Simulation summary

[r2SCAN] NbMg2N3 (C2/c, No. 15), excess electron self-trapped as a small polaron (remark: no self-trapped carrier was found): energy gain upon self-trapping = 0.00 eV
[r2SCAN with HSE06 band edges] Si5O25P6 (R-3, No. 148), Si interstitial (Si_{i}), in the growth that favours it most: formation energy (EF = Eg/2) = 6.37 eV
[r2SCAN+rVV10] C22H34Co2N2O20(10-1) slab (P-1, No. 2), terminated by H over CO and O, from the bulk band edges: conduction band minimum below the vacuum level = 3.18 eV
[r2SCAN with HSE06 band edges] PdZnLa2O6 (P21/c, No. 14), Pd-on-La antisite (PdLa): PL FWHM (300 K, electron capture, initial charge +1) = 0.55 eV
[r2SCAN] wurtzite ZnSe (P63mc), (11-20) surface, ending in ZnSe over ZnSe: half the trace of the surface stress tensor (tensile positive) = 0.2 N/m
[r2SCAN with HSE06 band edges] Na2K4Si6O15 (C2/c, No. 15), Ba substitutional on K (BaK), site 8f at 0.06 0.13 0.17, in the growth that favours it most (remark: further charges may be stable): formation energy in the +1 charge state with the Fermi level at the valence band maximum = -3.69 eV, formation energy in the 0 charge state with the Fermi level at the valence band maximum = 2.09 eV
[r2SCAN] HfScGe2(100) slab (Amm2, No. 38), terminated by ScGe over HfGe: electron work function = 3.38 eV
[r2SCAN with HSE06 band edges] CuLiCO3 (P21/c, No. 14), Zn substitutional on Cu (ZnCu): E_ZPL (electron capture, initial charge +1) = 1.83 eV, Franck–Condon relaxation energy on electron trapping by the +1 charge state = 1.01 eV, mean energy of the phonons coupled to electron capture by a center of charge +1 = 64 meV, lower bound on the electron–phonon coupling strength (Huang–Rhys S) for electron capture at defect charge +1 = 15.9, classical activation energy for non-radiative electron capture by a centre of charge +1 = 0.17 eV, vertical emission energy for radiative electron capture by the +1 state = 0.82 eV